First-principles data

bixbyite Y2O3, iron-on-yttrium substitution (FeY), charge 0, spin 5/2, on the Y site with 6 O at a mean 2.28 Å, about S6 symmetry, nucleus: Y with 6 O at 2.24 to 2.34 Å, 3.97 Å from the atom with the most spin, mean of 6 alike by HSE06 (remark: hardly checked against measurements for such a metal; the isotropic part lacks core polarization) → isotropic hyperfine constant a of yttrium-89 -0.49 MHz, Y-89 axial HFCC b (A∥ = a_iso + 2b) -0.11 MHz